DFT results

compound  system  method  remark  result
Si40C44H60 model of a-SiC:H at 42 at% H  reaction Si-C + H2O → Si-OH + H-C of one molecule with one Si-C bond, at one 1.86 Å bond picked as typical, with the attacked Si bonded to 1 H and 3 C, and the leaving C to 4 Si at angles of 95°, 104° and 109° to the bond, in the product  r²SCAN+rVV10  the glass is a bond-switching model  Bader charge on Si at the site of attack 2.85 e; net Bader charge on the departing C -1.95 e; q_Bader(O of the molecule) -1.44 e; net Bader charge on the transferring H -0.06 e
hydrogenated amorphous silicon nitride (a-SiN:H, 20 at.% H, Si44N62H26 supercell)  reaction Si-H + HF → Si-F + H2 of one molecule with one Si-H bond, at one 1.49 Å bond picked for a low product, with the attacked Si bonded to 1 H and 3 N, and the leaving H to 1 Si, at the transition state  r²SCAN+rVV10  the glass is a bond-switching model  Bader charge on Si at the site of attack 3.03 e; net Bader charge on the departing H -0.55 e; q_Bader(F of the molecule) -0.76 e; net Bader charge on the transferring H 0.51 e
phosphosilicate glass with one P to eight Si (modelled as Si32P4O74)  reaction Si-O + H2O → Si-OH + H-O of one molecule with one Si-O bond, at one 1.62 Å bond picked as typical, with the attacked Si bonded to 4 O, and the leaving O to 2 Si at an angle of 148° to the bond, before the molecule comes  r²SCAN+rVV10  the glass is a bond-switching model  Bader charge on Si at the site of attack 3.28 e; net Bader charge on the departing O -1.64 e
Si30C10O55H30 model of organosilicate glass (SiCOH) with a methyl-to-silicon ratio of 1:3  reaction Si-CH3 + HF → Si-F + CH4 of one molecule with one Si-CH3 bond, at one 1.83 Å bond picked for a low product, with the attacked Si bonded to 3 O and 1 C, and the leaving C to 3 H and 1 Si at angles of 110°, 111° and 112° to the bond, before the molecule comes  r²SCAN+rVV10  the glass is a bond-switching model  Bader charge on Si at the site of attack 3.15 e; net Bader charge on the departing C -0.73 e